Simulation summary

- m-hafnium(IV) oxide, B_{i} center, total magnetic moment 1 μB for q = -2 and 0 μB for q = -3, metastable configuration at q = -2: DD-r2SCAN (remark: one charge is never the lowest (negative U); such values missed their lab check) classical (Franck-Condon) emission energy for radiative electron capture at charge -2 0.61 eV, vertical optical ionization energy, electron to the conduction band, initial charge state -3 2.49 eV